compound & case & theory & remark & relaxation volume for q = -1, E$_{F}$ at the VBM [Å³] & V$_{rel}$ (q = -1, E$_{F}$ = CBM) [Å³] & biaxial strain coefficient of the formation energy ((001) plane, tensile strain positive) in charge state -1, Fermi energy at the valence-band maximum [meV/%] & strain derivative of the defect formation energy for uniaxial stress along [100] (tensile strain positive), charge state -1, E$_{F}$ at the VBM, minimum over defect orientations [meV/%] & maximum strain derivative of the defect formation energy over orientations, uniaxial tension along [100], charge state -1, Fermi level at the VBM [meV/%] \\
\hline
4H-SiC & Ca replacing Si (CaSi), ground-state structure at each charge state q & HSE06 & not checked against measurements & 14.0 & 13.6 & -377 & -152 & -148 \\